* BaCaCdAs2 (space group Cmc2_1, orthorhombic): TASK directional harmonic mean hole mass ⟨1/m_h*⟩⁻¹ 0.345 m_0
* Ba2SrCaSe2S2 (space group P2/m): HSE06 directional harmonic mean hole mass ⟨1/m_h*⟩⁻¹ 0.499 m_0, alloy formation enthalpy from the P2/m parent compounds Ba2SrCaSe4 and Ba2SrCaS4 8.731 meV/atom